Formula	Space group	Method	Band gap used in the calculation (HSE06 with spin-orbit coupling) [eV]
Al2BiSb	I-42d	r2SCAN's bands fitted to HSE06's (with spin-orbit coupling)	0.86